Calculated properties

Q: What does HSE06 give for the iron–indium complex (Fe_Ga–In_Ga) in gallium mononitride (GaN) (charge 0, spin 5/2, about Cs symmetry, nucleus: Ga with 4 N at 1.94 to 1.95 Å, 3.17 Å from the atom with the most spin, mean of 2 alike)?
A: The quadrupole coupling eQVzz/h of ⁶⁹Ga is -2.09 MHz, the field-gradient asymmetry η is 0.76, the net spin on the atom (in its Voronoi cell) is 0.008 electrons, the net s spin on the atom (in its PAW sphere) is 0.002 electrons, the net p spin on the atom (in its PAW sphere) is 0.004 electrons and the net d spin on the atom (in its PAW sphere) is 0.004 electrons.